Calculated properties

A neutral Mo-on-Se antisite (site 1 of 7) in W2Mo2Se7Te (Cm) (24-atom cell) was studied in r²SCAN+rVV10, where its net spin moment of the cell equals 2 μB and its largest spin moment on one atom equals 1.701 μB. A neutral vacant Nb site (next to 6 S) in NbSSe (#187) (supercell of 24 atoms) was studied in PBE+D3(BJ), where its density of states within about 0.4 eV of the Fermi level equals 0.624 states/eV per atom. Within rev-vdW-DF2, ZrPtSi (Pnma) (remark: doubtful: it includes the strain energy of another functional's geometry) is found to have an energy of formation of -1.16 eV/atom. Within GGA-PBEsol, tungsten phosphide(11-20) surface (#187) (film 4.8 angstroms in thickness) is found to have a density of states within about 0.2 eV of the Fermi level of 0.287 states/eV per atom.